VASP (PBE, half hole) run on F–Si–O–Si–OH dimers at −1% strain finished: O 1s shift = -0.41 eV, Si 2p shift of the left atom = 2.06 eV